formula & symmetry & method & remark & ΔEf [eV per atom] \\
\hline
Sc3Ti2N3O4 & Immm & LDA & doubtful: it includes the strain energy of another functional's geometry & -2.80 \\